Calculated properties

the transition state for diffusion of P into the Si/Ti-terminated C54-TiSi2(131) surface, axes a < b < c, 1.4 P atoms/nm², between its most stable site on the surface and that up to 2.15 Å deep; rev-vdW-DF2 (remark: the saddle leads to a state with a displaced host atom); largest host-lattice atomic displacement u_max 1.24 Å; elastic strain energy stored in the host lattice 3.59 eV